formula & space group & system & functional & result \\
\hline
Ta$_3$Cr & P4/mmm & - & rSCAN & calculated band-gap energy 0.00 eV \\
ZrMoSe$_3$Te & P3m1 & under 4 GPa & r²SCAN+rVV10 & near-Fermi-level density of states (DOS, window half-width ≈ 0.2 eV) 0.398 states/eV per atom \\
Mg$_3$BN$_3$ & P4/mmm & (001) biaxial strain, ε = +3% & vdW-DF-cx & energy difference ΔE with respect to the unstrained lattice 15.03 meV/atom; average in-plane stress (tensile positive) 7.088 GPa \\
ScInTe$_3$ & Cmc2$_1$ & - & r²SCAN+D3(BJ) & calculated band-gap energy 0.77 eV \\